bare Mo(110) versus amorphous SiO2 with 4.1 OH per nm², initial uptake of bis(tert-butylimido)bis(dimethylamido)molybdenum after the inhibitor aniline (100 Pa; a full layer wherever it stays), precursor at 10 Pa by transition-state theory on rev-vdW-DF2//r²SCAN+rVV10 (no better than guessing on published processes) (remark: this method missed its lab check on sticking probabilities; first steps on ideal surfaces, not a film's selectivity; one patch of a glass that a learned potential made; the slab has a lower form; this approach missed its lab check on selectivity; uptake on Mo(110) is rough; uptake on SiO2 may be too high) -> log10 of the uptake rate on Mo(110) over that on SiO2 (150 °C) -20.6, log10 of the uptake rate on Mo(110) over that on SiO2 (250 °C) -18.7, log10 of the uptake rate on Mo(110) over that on SiO2 (350 °C) -17.3